- Nb2Y2SiO9 (space group C2/m): DFT-r2SCAN (remark: doubtful: it includes the strain energy of another functional's geometry) formation energy -3.24 eV/atom